Computed values

With MACE-MPA-0 (machine-learned potential), we obtain for BaHgSi in No. 194 a formation energy of -0.37 eV atom⁻¹.